RPBE//rev-vdW-DF2 predicts that Rh(CH2CHCH2)3 on the (111) surface of rhodium precovered with 3.8 iodine atoms per nm² (surface cell area 1.57 nm²) (remark: the same calculation in rev-vdW-DF2 missed its lab check on clean surfaces; it may split as it lands; it binds differently on the clean surface) has a change in adsorption energy relative to the clean surface (positive = weaker binding) of 0.29 eV.
RPBE//rev-vdW-DF2 gives CH3CH2OH adsorbed on the (111) surface of iridium precovered with 1.9 hfac per nm² (1.61 nm² cell, hfac: hexafluoroacetylacetonate) (remark: the same calculation in rev-vdW-DF2 missed its lab check on clean surfaces; the clean surface's cell may differ in width) a change in adsorption energy relative to the clean surface (positive = weaker binding) of 0.40 eV.
r2SCAN+rVV10//rev-vdW-DF2 gives atomic I adsorbed on Ni/Si-terminated NiSi(111) precovered with 1.9 Me-amd per nm² (1.54 nm² cell, Me-amd: N,N'-dimethylacetamidinate) (remark: the same calculation in rev-vdW-DF2 missed its lab check on clean surfaces; the layer rearranges into a higher form than its reference, and a lower one may exist; the search may have missed a lower arrangement of the layer; the clean surface's cell may differ in width) a change in adsorption energy relative to the clean surface (positive = weaker binding) of 0.01 eV.
RPBE//rev-vdW-DF2 gives CH3OH* on Ru(0001) bearing 1.9 pre-adsorbed 1,3-cyclohexadiene (chd) molecules per nm² (1.59 nm² cell, chd: 1,3-cyclohexadiene) (remark: the same calculation in rev-vdW-DF2 missed its lab check on clean surfaces; the clean surface's cell may differ in width) a change in adsorption energy relative to the clean surface (positive = weaker binding) of 0.24 eV.
r2SCAN+rVV10//rev-vdW-DF2 predicts that CHOH on Mo(110) with 4.5 preadsorbed N(CH3)2 per nm² (surface cell area 1.12 nm²) (remark: the same calculation in rev-vdW-DF2 missed its lab check on clean surfaces; an adsorbed state may be short-lived) has a change in adsorption energy relative to the clean surface (positive = weaker binding) of 0.28 eV.